Calculated properties

The ligand transfer F* + Zn(CH3)2 → CH3* + ZnF(CH3), which hands CH3 to a top Ga atom (originally bonded to 5 F) on fivefold site on the (01$\bar{1}$2) surface of GaF$_3$ (2.01 nm² supercell) was studied in r2SCAN+rVV10, where its length of the newly formed C-Ga bond in the product equals 1.94 angstrom.